Calculated properties

With ωB97M-V/SMD//B3LYP-D4, we obtain for the fourth transition state in the aqueous oxidation of the Si-Si bond of Si(SiH3)2F-SiH3 (a cluster model of silicon) by HO2⁻ (3 further explicit waters, etchant at 1 mol/L, multistep oxidation; at this point: Si-O forms, Si-Si breaks, O-O breaks and H transfer) a Wiberg bond order (WBO) of the silicon–silicon bond to the leaving group of 0.68, an intrinsic atomic orbital (IAO) charge on the Si center of 0.78 e and an IAO-derived partial atomic charge on the Si being displaced of 0.28 e.
With ωB97M-V/SMD//B3LYP-D4, we obtain for the transition state in the aqueous cleavage of the Si-Si bond of SiH2(SiH3)-SiH3 (a cluster model of silicon) by HF (no further explicit waters, etchant at 1 mol/L, direct path with no adduct; at this point: Si-F forms, Si-Si breaks and H transfer) a Wiberg bond order (WBO) of the silicon–silicon bond to the leaving group of 0.41, an intrinsic atomic orbital (IAO) charge on the Si center of 0.52 e, an IAO-derived partial atomic charge on the Si being displaced of 0.62 e and a Wiberg index of the developing Si···F bond of 0.10.
With ωB97M-V/SMD//B3LYP-D4, we obtain for the first intermediate in the aqueous cleavage of the Si-Si bond of SiF-Si under the dimer of a nine-atom cage cut from Si(100) and capped with H (a cluster model of silicon) by OH⁻ (3 further explicit waters, etchant at 1 mol/L, associative path; at this point: adduct) a Wiberg bond order (WBO) of the silicon–silicon bond to the leaving group of 0.78, an intrinsic atomic orbital (IAO) charge on the Si center of 0.81 e, an IAO-derived partial atomic charge on the Si being displaced of 0.05 e and a Wiberg bond index of the newly formed Si–O bond of 0.67.
With ωB97M-V/SMD//B3LYP-D4, we obtain for aqueous Si(SiH3)(NH2)(OH)-SiH3 (before any attack on the bond shown by the dash) a Wiberg bond order (WBO) of the silicon–silicon bond to the leaving group of 0.95, an intrinsic atomic orbital (IAO) charge on the Si center of 0.99 e, an IAO-derived partial atomic charge on the Si being displaced of 0.35 e, a highest occupied molecular orbital (HOMO) energy of -9.282 eV and an ε_LUMO (orbital may be diffuse) of 0.883 eV.
Calculations on the third transition state in the aqueous cleavage of the Si-Si bond of Si(OH)3-SiH3 (a cluster model of silicon) by water (2 further explicit waters, in pure water, associative path; at this point: Si-Si breaks) with ωB97M-V/SMD//B3LYP-D4 yield a Wiberg bond order (WBO) of the silicon–silicon bond to the leaving group of 0.13, an intrinsic atomic orbital (IAO) charge on the Si center of 1.92 e and an IAO-derived partial atomic charge on the Si being displaced of -0.31 e.
Calculations on the second transition state in the aqueous oxidation of the Si-Si bond of Si(SiH3)2(OH)-SiH3 (a cluster model of silicon) by peracetic acid with HF (3 further explicit waters, etchant at 1 mol/L, its parts already together, multistep oxidation; at this point: Si-O forms, Si-Si breaks and O-O breaks) with ωB97M-V/SMD//B3LYP-D4 yield a Wiberg bond order (WBO) of the silicon–silicon bond to the leaving group of 0.79, an intrinsic atomic orbital (IAO) charge on the Si center of 0.74 e and an IAO-derived partial atomic charge on the Si being displaced of 0.32 e.
Calculations on the transition state in the aqueous oxidation of the Si-Si bond of SiH(SiH3)2-SiH3 (a cluster model of silicon) by ClO⁻ (3 further explicit waters, etchant at 1 mol/L, one-step oxidation; at this point: 2 Si-O bonds form, Si-Si breaks and O-Cl breaks) with ωB97M-V/SMD//B3LYP-D4 yield a Wiberg bond order (WBO) of the silicon–silicon bond to the leaving group of 0.78, an intrinsic atomic orbital (IAO) charge on the Si center of -0.03 e, an IAO-derived partial atomic charge on the Si being displaced of 0.60 e and a Wiberg index of the developing Si···O bond of 0.11.
With ωB97M-V/SMD//B3LYP-D4, we obtain for the first intermediate in the aqueous cleavage of the Si-Si bond of SiH2(SiH3)-SiH3 (a cluster model of silicon) by water (helped by NH3) (3 further explicit waters, etchant at 1 mol/L, associative path; at this point: adduct) a Wiberg bond order (WBO) of the silicon–silicon bond to the leaving group of 0.97, an intrinsic atomic orbital (IAO) charge on the Si center of 0.39 e, an IAO-derived partial atomic charge on the Si being displaced of 0.34 e and a Wiberg bond index of the newly formed Si–O bond of 0.34.
With ωB97M-V/SMD//B3LYP-D4, we obtain for the first transition state in the aqueous oxidation of the Si-Si bond of Si(OSiH3)3-SiH3 (a cluster model of silicon under its native oxide) by peracetic acid (3 further explicit waters, etchant at 1 mol/L, multistep oxidation; at this point: Si-O forms and H transfer) a Wiberg bond order (WBO) of the silicon–silicon bond to the leaving group of 0.90, an intrinsic atomic orbital (IAO) charge on the Si center of 1.47 e, an IAO-derived partial atomic charge on the Si being displaced of 0.33 e and a Wiberg index of the developing Si···O bond of 0.26.
With ωB97M-V/SMD//B3LYP-D4, we obtain for the first transition state in the aqueous cleavage of the Si-Si bond of Si(OH)3-SiH3 (a cluster model of silicon) by HO2⁻ (keeping its O-O bond) (3 further explicit waters, etchant at 1 mol/L, associative path; at this point: Si-O forms) a Wiberg bond order (WBO) of the silicon–silicon bond to the leaving group of 0.89, an intrinsic atomic orbital (IAO) charge on the Si center of 1.53 e, an IAO-derived partial atomic charge on the Si being displaced of 0.29 e and a Wiberg index of the developing Si···O bond of 0.18.
With ωB97M-V/SMD//B3LYP-D4, we obtain for the first transition state in the aqueous cleavage of the Si-Si bond of SiH(OH)-Si on an edge of a ten-atom cage cut from silicon and capped with H, as on a (100) face (a cluster model of silicon) by HF (3 further explicit waters, etchant at 1 mol/L, associative path; at this point: Si-F forms and 2 H transfers) a Wiberg bond order (WBO) of the silicon–silicon bond to the leaving group of 0.90, an intrinsic atomic orbital (IAO) charge on the Si center of 0.92 e, an IAO-derived partial atomic charge on the Si being displaced of -0.03 e and a Wiberg index of the developing Si···F bond of 0.31.
Calculations on the first intermediate in the aqueous cleavage of the Si-Si bond of Si(OH)3-SiH2OH (a cluster model of silicon) by HF (3 further explicit waters, etchant at 1 mol/L, associative path; at this point: adduct) with ωB97M-V/SMD//B3LYP-D4 yield a Wiberg bond order (WBO) of the silicon–silicon bond to the leaving group of 0.84, an intrinsic atomic orbital (IAO) charge on the Si center of 1.54 e, an IAO-derived partial atomic charge on the Si being displaced of 0.71 e and a Wiberg bond index of the newly formed Si–F bond of 0.43.
Calculations on the first transition state in the aqueous cleavage of the Si-Si bond of Si(OH)2-Si on an edge of a ten-atom cage cut from silicon and capped with H, as on a (100) face (a cluster model of silicon) by OH⁻ (3 further explicit waters, etchant at 1 mol/L, associative path; at this point: Si-O forms) with ωB97M-V/SMD//B3LYP-D4 yield a Wiberg bond order (WBO) of the silicon–silicon bond to the leaving group of 0.89, an intrinsic atomic orbital (IAO) charge on the Si center of 1.15 e, an IAO-derived partial atomic charge on the Si being displaced of -0.03 e and a Wiberg index of the developing Si···O bond of 0.20.
With ωB97M-V/SMD//B3LYP-D4, we obtain for the first transition state in the aqueous oxidation of the Si-Si bond of SiH2(OH)-SiH2OH (a cluster model of silicon) by HO2⁻ (3 further explicit waters, etchant at 1 mol/L, multistep oxidation; at this point: Si-O forms) a Wiberg bond order (WBO) of the silicon–silicon bond to the leaving group of 0.94, an intrinsic atomic orbital (IAO) charge on the Si center of 0.81 e, an IAO-derived partial atomic charge on the Si being displaced of 0.83 e and a Wiberg index of the developing Si···O bond of 0.19.
Calculations on the first transition state in the aqueous oxidation of the Si-Si bond of SiH2(SiH3)-SiH3 (a cluster model of silicon) by H2O2 with F⁻ (3 further explicit waters, etchant at 1 mol/L, its parts already together, multistep oxidation; at this point: Si-O forms and 2 H transfers) with ωB97M-V/SMD//B3LYP-D4 yield a Wiberg bond order (WBO) of the silicon–silicon bond to the leaving group of 0.97, an intrinsic atomic orbital (IAO) charge on the Si center of 0.17 e and an IAO-derived partial atomic charge on the Si being displaced of 0.47 e.
With ωB97M-V/SMD//B3LYP-D4, we obtain for the transition state in the aqueous cleavage of the Si-Si bond of SiH(SiH3)2-SiH3 (a cluster model of silicon) by H3PO4 (3 further explicit waters, etchant at 1 mol/L, direct path with no adduct; at this point: Si-O forms, Si-Si breaks and 2 H transfers) a Wiberg bond order (WBO) of the silicon–silicon bond to the leaving group of 0.12, an intrinsic atomic orbital (IAO) charge on the Si center of 0.57 e, an IAO-derived partial atomic charge on the Si being displaced of -0.16 e and a Wiberg index of the developing Si···O bond of 0.59.